{"compound": "diamond-cubic Ge", "space_group": "Fd-3m, #227", "system": "pair made of substitutional tin and substitutional arsenic (SnGe–AsGe), at the measured lattice, charge +1, atom: Sn with 3 Ge at 2.58 to 2.59 Å and 1 As at 2.63 Å, part of the defect", "method": "HSE06 ΔSCF on r²SCAN geometries", "remark": "such values missed their lab check, which had only other elements; one k-point can split like atoms by about 0.3 eV", "ΔEB(Sn 3d) relative to Sn_Ge (q = 0) [eV]": 0.55}